Computed values

Task: estimate the RPBE result for a Si dangling bond (backed by three Si, a centre of the Pb family) near the interface of Si(110) surface covered with SiO2 (0.9 Å into the Si from interface 1, total charge 0, reaction: Si• + NH3 → Si-NH2 + H) (remark: one path at one site in one model; the released atom ends up bonded, not free; an end point may not be fully relaxed; the path dips below its start; not checked against measurements).
Answer: EIS − E(DB⁰) − E(NH3, gas) 0.96 eV